First-principles data

crystal; symmetry; functional; calculated bandgap energy [eV]
Cu1 In1; Pmma; HSE06; 0.00
Al1 Cd1 Ga2 La1; I-4m2; HSE06; 0.00